C6H12N2O5S in #2 was studied in r²SCAN + spin-orbit coupling, where its valence spin splitting equals 0.00 meV, its valence spin splitting coefficient α equals 0.00 eV Å, its conduction spin splitting equals 0.00 meV and its conduction spin splitting coefficient α equals 0.00 eV Å. LiKTeCl6 in #149 was studied in r²SCAN + spin-orbit coupling, where its valence spin splitting equals 12 meV and its conduction spin splitting equals 270 meV. C2H14N6O6P2Zn in #43 was studied in r²SCAN + spin-orbit coupling, where its valence spin splitting equals 0.00 meV and its conduction spin splitting equals 0.00 meV. Within r²SCAN + spin-orbit coupling, BeK2Po2 in #72 is found to have a valence spin splitting of 0.00 meV, a valence spin splitting coefficient α of 0.00 eV Å, a conduction spin splitting of 0.00 meV and a conduction spin splitting coefficient α of 0.00 eV Å. Mg2AsPO7 in #8 was studied in r²SCAN + spin-orbit coupling, where its valence spin splitting equals 0.00 meV and its conduction spin splitting equals 0.00 meV. Mo6ThK8O24 in #2 was studied in r²SCAN + spin-orbit coupling, where its valence spin splitting equals 0.00 meV, its valence spin splitting coefficient α equals 0.00 eV Å, its conduction spin splitting equals 0.00 meV and its conduction spin splitting coefficient α equals 0.00 eV Å. Sc3YSe6 in #11 was studied in r²SCAN + spin-orbit coupling, where its valence spin splitting equals 0.00 meV, its valence spin splitting coefficient α equals 0.00 eV Å, its conduction spin splitting equals 0.00 meV and its conduction spin splitting coefficient α equals 0.00 eV Å. Within r²SCAN + spin-orbit coupling, K4Rb3CsBr8 in #166 is found to have a valence spin splitting of 0.00 meV, a valence spin splitting coefficient α of 0.00 eV Å, a conduction spin splitting of 0.00 meV and a conduction spin splitting coefficient α of 0.00 eV Å. Within r²SCAN + spin-orbit coupling, C14H6N4O7 in #4 is found to have a valence spin splitting of 0.00 meV and a conduction spin splitting of 0.00 meV. Within r²SCAN + spin-orbit coupling, CaAgRbCl4 in #11 is found to have a valence spin splitting of 0.00 meV, a valence spin splitting coefficient α of 0.00 eV Å, a conduction spin splitting of 0.00 meV and a conduction spin splitting coefficient α of 0.00 eV Å. C10H9NO in #4 was studied in r²SCAN + spin-orbit coupling, where its valence spin splitting equals 0.00 meV and its conduction spin splitting equals 0.00 meV. Within r²SCAN + spin-orbit coupling, Y2CS in #166 is found to have a valence spin splitting of 0.00 meV, a valence spin splitting coefficient α of 0.00 eV Å, a conduction spin splitting of 0.00 meV and a conduction spin splitting coefficient α of 0.00 eV Å.